harmonic transition-state theory on optB88-vdW//rev-vdW-DF2 run on CH2* dissociation to CH* + H* on the Si-terminated (011) surface of MnP-type RhSi, axes ordered b < a < c, with a precoverage of 12.6 Si per nm², surface cell area 1.58 nm² (remark: the same calculation in rev-vdW-DF2 missed its lab check on clean surfaces' barriers; the search may have missed a lower arrangement of the layer) finished: 200 °C forward rate constant, log10(k/s⁻¹) = -0.4, 300 °C forward rate constant, log10(k/s⁻¹) = 2.0, 400 °C forward rate constant, log10(k/s⁻¹) = 3.7, common logarithm of the rate constant of the back reaction in s⁻¹ per site, at 300 °C and unit coverages = -2.2
harmonic transition-state theory on optB88-vdW//rev-vdW-DF2 run on CH3OH* dissociation into CH3* and OH* on Ru(10-15) with 5.9 preadsorbed C2H5 per nm², surface cell area 1.35 nm² (remark: the same calculation in rev-vdW-DF2 missed its lab check on clean surfaces' barriers; the layer has a lower arrangement that the search missed; the search may have missed a lower arrangement of the layer) finished: 200 °C forward rate constant, log10(k/s⁻¹) = -3.2, 300 °C forward rate constant, log10(k/s⁻¹) = -0.4, 400 °C forward rate constant, log10(k/s⁻¹) = 1.6, log10(reaction probability per collision from the gas) at 300 °C, site blocking by the layer ignored = -13.2
harmonic transition-state theory on RPBE//rev-vdW-DF2 run on reaction Ir(C2H4)2(acac)* → Ir(C2H4)(acac)* + C2H4* on Ir(111) precovered with 7.4 O per nm², 1.61 nm² cell, acac: acetylacetonate (remark: may be too fast, as any rise to the separated fragments isn't counted; the reactant is unbound in this method, so this means little) finished: 200 °C forward rate constant, log10(k/s⁻¹) = 7.7, 300 °C forward rate constant, log10(k/s⁻¹) = 9.1, 400 °C forward rate constant, log10(k/s⁻¹) = 10.1
harmonic transition-state theory on RPBE//rev-vdW-DF2 run on SiBr3N(CH3)2(ads) → SiBr2N(CH3)2(ads) + Br(ads) on Si-terminated Mo5Si3(110) (remark: the reactant is unbound in this method, so this means little) finished: 200 °C forward rate constant, log10(k/s⁻¹) = 5.7, 300 °C forward rate constant, log10(k/s⁻¹) = 6.9, 400 °C forward rate constant, log10(k/s⁻¹) = 7.6
harmonic transition-state theory on optB88-vdW//rev-vdW-DF2 run on H scission step BHOC(CF3)(CHC(CF3)(O))* → BOC(CF3)(CHC(CF3)(O))* + H* on the (100) facet of Rh (remark: the same calculation in rev-vdW-DF2 missed its lab check on barriers) finished: 200 °C forward rate constant, log10(k/s⁻¹) = 10.6, 300 °C forward rate constant, log10(k/s⁻¹) = 11.1, 400 °C forward rate constant, log10(k/s⁻¹) = 11.4, common logarithm of the rate constant of the back reaction in s⁻¹ per site, at 300 °C and unit coverages = 4.1
harmonic transition-state theory on optB88-vdW//rev-vdW-DF2 run on SiH3CH3* → CH3* + SiH3* on tetragonal MoSi2(112) (Si-terminated) with 2.4 (CH3)3CN/nm² preadsorbed, surface cell area 1.65 nm² (remark: the same calculation in rev-vdW-DF2 missed its lab check on clean surfaces' barriers; a structure isn't fully relaxed; the barrier may be too low, as DFT didn't follow the whole path) finished: 200 °C forward rate constant, log10(k/s⁻¹) = -6.7, 300 °C forward rate constant, log10(k/s⁻¹) = -3.3, 400 °C forward rate constant, log10(k/s⁻¹) = -0.9, common logarithm of the rate constant of the back reaction in s⁻¹ per site, at 300 °C and unit coverages = -4.5, log10(reaction probability per collision from the gas) at 300 °C, site blocking by the layer ignored = -14.9
harmonic transition-state theory on RPBE//rev-vdW-DF2 run on dissociation of adsorbed SiH2I2 into adsorbed SiHI2 and adsorbed H on the Si-terminated (011) surface of IrSi (b < a < c setting) precovered with 19.1 Ir per nm², surface cell area 1.57 nm² (remark: it may split as it lands; the saddle has no imaginary mode on a rigid slab; the surface itself rearranges) finished: 200 °C forward rate constant, log10(k/s⁻¹) = 10.3, 300 °C forward rate constant, log10(k/s⁻¹) = 10.6, 400 °C forward rate constant, log10(k/s⁻¹) = 10.9
harmonic transition-state theory on r2SCAN+rVV10//rev-vdW-DF2 run on the reaction SiH3CH3* → SiH2CH3* + H* on Si-terminated CoSi2(111) precovered with 5.4 CH3 per nm², 1.12 nm² cell (remark: the same calculation in rev-vdW-DF2 missed its lab check on clean surfaces' barriers; the surface itself rearranges; DFT didn't follow the whole path) finished: 200 °C forward rate constant, log10(k/s⁻¹) = 5.5, 300 °C forward rate constant, log10(k/s⁻¹) = 6.6, 400 °C forward rate constant, log10(k/s⁻¹) = 7.4, common logarithm of the rate constant of the back reaction in s⁻¹ per site, at 300 °C and unit coverages = -0.6, log10(reaction probability per collision from the gas) at 300 °C, site blocking by the layer ignored = -5.9
harmonic transition-state theory on RPBE//rev-vdW-DF2 run on the reaction Ti(CH3)Cl3* → TiCl3* + CH3* on Al-terminated Al3Ti(110) (remark: the program warned about an electronic state) finished: 200 °C forward rate constant, log10(k/s⁻¹) = 8.7, 300 °C forward rate constant, log10(k/s⁻¹) = 9.6, 400 °C forward rate constant, log10(k/s⁻¹) = 10.3, common logarithm of the rate constant of the back reaction in s⁻¹ per site, at 300 °C and unit coverages = 8.7, log10 of the reactive sticking probability at 300 °C = -1.6
harmonic transition-state theory on optB88-vdW//rev-vdW-DF2 run on the reaction SiH4* → SiH3* + H* on Ru/Si-terminated CsCl-type RuSi(110) precovered with 2.1 tmm per nm², 0.97 nm² cell, tmm: trimethylenemethane (remark: the same calculation in rev-vdW-DF2 missed its lab check on clean surfaces' barriers; it may split as it lands) finished: 200 °C forward rate constant, log10(k/s⁻¹) = 10.7, 300 °C forward rate constant, log10(k/s⁻¹) = 11.2, 400 °C forward rate constant, log10(k/s⁻¹) = 11.5
harmonic transition-state theory on rev-vdW-DF2 run on elementary step CH2CCHCHCHCHCC* → CCHCHCHCHCC* + CH2* over Al/Cu-terminated CuAl2(101) (θ phase) (remark: this method missed its lab check on barriers; a much lower path may exist) finished: 200 °C forward rate constant, log10(k/s⁻¹) = -3.2, 300 °C forward rate constant, log10(k/s⁻¹) = -0.1, 400 °C forward rate constant, log10(k/s⁻¹) = 2.1, common logarithm of the rate constant of the back reaction in s⁻¹ per site, at 300 °C and unit coverages = 4.1
harmonic transition-state theory on r2SCAN+rVV10//rev-vdW-DF2 run on reaction MoCp2Cl2* → Mo(cyclo[CCHCHCHCH])CpCl2* + H* on Mo(110) precovered with 14.3 Zn per nm², surface cell area 1.75 nm² (remark: the same calculation in rev-vdW-DF2 missed its lab check on clean surfaces' barriers; the barrier may be too high, as the path starts above the reactants' lowest state; may be too fast, as any rise to the separated fragments isn't counted) finished: 200 °C forward rate constant, log10(k/s⁻¹) = 2.7, 300 °C forward rate constant, log10(k/s⁻¹) = 4.4, 400 °C forward rate constant, log10(k/s⁻¹) = 5.6, log10 of the reactive sticking probability at 300 °C = -0.2